Computed values

Formula  Case  Theory  Remark  Shortest Mo–Mo bond length [angstrom]  Mo-Mo bond length (max) [angstrom]  Surface–adsorbate Mo–O bond length [angstrom]
adsorbate-free Mo (110) facet  surface Mo atom (bonded to 10 Mo, and to O of the adsorbate; 0.1 Å above the adsorbate-free surface's top heavy atom; one of 4 alike) beside reacted Si(nPr)(OMe)3 (split into C5H13O2Si (on Mo) and CH3O (on Mo)), 0.65 nm⁻² coverage  r²SCAN+rVV10  other products may be lower  2.66  3.23  2.42